{"compound": "trigonal HfZr3Se6Te2", "space_group": "#156", "system": "under 4.5 GPa", "method": "rev-vdW-DF2", "V/N [Å^3/atom]": 23.6}
{"compound": "orthorhombic Mg2PAs3", "space_group": "#36", "method": "HSE06", "computed energy gap [eV]": 1.30}
{"compound": "cubic magnesium iron hydride (Mg2FeH6)", "space_group": "#225", "method": "PBEsol", "ΔE_f [eV per atom]": -0.39, "expt.": "formation enthalpy -232.2 kJ/mol"}
{"compound": "Cs3NaO8", "space_group": "C2/m", "method": "HSE06", "computed energy gap [eV]": 0.00}
{"compound": "tetragonal La2Co4GeSb3", "space_group": "#115", "method": "mBEEF", "ΔE_f [eV per atom]": -0.62}
{"compound": "orthorhombic intermetallic La4Pt3Zn", "space_group": "#25", "method": "PET-OMat-S (machine-learned potential)", "arithmetic mean of the Voigt and Reuss shear moduli [GPa]": 16.47, "Young's modulus (Voigt–Reuss–Hill average) [GPa]": 45.80, "ν_H": 0.390, "v_L (polycrystal) [km/s]": 3.083, "v_t (polycrystal) [km/s]": 1.310, "Debye temperature from elastic constants [K]": 148.7}
{"compound": "orthorhombic intermetallic Sr2Au2Bi", "space_group": "#71", "method": "MACE-MPA-0 (machine-learned potential)", "remark": "doubtful: it relaxed to a cell whose proportions differ from the given one's by over 8%", "bulk modulus K [GPa]": 38}
{"compound": "trigonal sodium iridium fluoride (Na2IrF6)", "space_group": "#162", "system": "under 15 GPa", "method": "PBEsol", "magnetization M [Bohr magnetons per atom]": 0.11}
{"compound": "trigonal CdMg7S5Se3", "space_group": "#156", "method": "SevenNet-0 (machine-learned potential)", "arithmetic mean of the Voigt and Reuss shear moduli [GPa]": 18.00, "Young's modulus (Voigt–Reuss–Hill average) [GPa]": 48.19, "C11 [GPa]": 75.26, "C12 [GPa]": 40.33, "C13 [GPa]": 32.52, "C33 [GPa]": 87.37}
{"compound": "trigonal MgGeF6", "space_group": "#163", "method": "LDA", "remark": "doubtful", "direction-averaged hole mass m_h (harmonic mean) [m0]": 7.321}
{"compound": "monoclinic intermetallic Au3Ag6In2", "space_group": "#12", "method": "HSE06", "ΔE_f [eV per atom]": -0.12}
{"compound": "SnC", "space_group": "P63mc", "method": "r²SCAN", "average electron effective mass [m0]": 0.09}
{"compound": "monoclinic GaAlBSb3", "space_group": "#8", "method": "PBEsol", "V/N [Å^3/atom]": 24.9}
{"compound": "monoclinic Ag2InGaSeTe3", "space_group": "#8", "system": "50% unlike-species pairs, Cm ordering", "method": "r²SCAN-L", "remark": "doubtful: it includes the strain energy of another functional's geometry", "ΔE relative to the P1 ordered structure (67% unlike pairs) [meV per atom]": 28.09}
{"compound": "triclinic ZnInGaSe3Te", "space_group": "#1", "system": "+2.4% [100] uniaxial strain, lateral dimensions fixed", "method": "r²SCAN", "direction-averaged hole mass m_h (harmonic mean) [m0]": 0.344, "strain energy [meV per atom]": 2.325, "σ_uniaxial (tensile > 0) [GPa]": 1.215}
{"compound": "C10H12Cl2AgN4O2", "space_group": "P-1", "method": "HSE06+D3(BJ)", "remark": "doubtful: a missing or small moment may come from starting with too little spin, or none", "DOS near E_F (about ±0.4 eV) [states/eV per atom]": 0.079}
{"compound": "trigonal vanadium zirconium sulfide (V4ZrS10)", "space_group": "#164", "system": "constrained to the Hf4ZrS10 lattice", "method": "rev-vdW-DF2", "average nearest-neighbor distance [Å]": 2.473, "⟨d⟩ from the V site to its 6 NNs [Å]": 2.451}
{"compound": "tetragonal CsHI2", "space_group": "#140", "system": "[100] axis strained uniaxially by -1.5%", "method": "HSE06+BSE", "binding energy of the lowest Q = 0 exciton [eV]": 0.918, "energy of the lowest optically active exciton [eV]": 3.910, "RI at 589 nm (incl. excitons)": 2.075}
{"compound": "tetragonal intermetallic Zr3Pd5", "space_group": "#123", "method": "PET-OMAD-S (machine-learned potential)", "minimum optical phonon frequency ω_min at the Γ point (imaginary modes negative) [cm-1]": 57.90}
{"compound": "tetragonal intermetallic Hf2Co2Ag", "space_group": "#127", "method": "PET-OMat-S (machine-learned potential)", "arithmetic mean of the Voigt and Reuss shear moduli [GPa]": 50.39, "Young's modulus (Voigt–Reuss–Hill average) [GPa]": 135.3, "C11 [GPa]": 199.8, "C12 [GPa]": 118.7, "C13 [GPa]": 115.2, "C33 [GPa]": 194.3}
{"compound": "Sr2FePtO6", "space_group": "R-3", "method": "SevenNet-0 (machine-learned potential)", "arithmetic mean of the Voigt and Reuss shear moduli [GPa]": 50.17, "Young's modulus (Voigt–Reuss–Hill average) [GPa]": 135.2, "C11 [GPa]": 222.9, "C12 [GPa]": 137.1, "C13 [GPa]": 100.7, "C33 [GPa]": 215.2}
{"compound": "La3In2Ge4", "space_group": "C2/m", "method": "r²SCAN", "V/N [Å^3/atom]": 25.3}
{"compound": "tetragonal cesium rubidium calcium antimonide (CsRbCa2Sb2)", "space_group": "#99", "method": "r²SCAN", "ΔE_f [eV per atom]": -1.01}
{"compound": "tetragonal intermetallic MnFe9CoPt", "space_group": "#139", "system": "100% unlike-species pairs, I4/mmm ordering", "method": "BEEF-vdW", "magnetization M [Bohr magnetons per atom]": 2.33}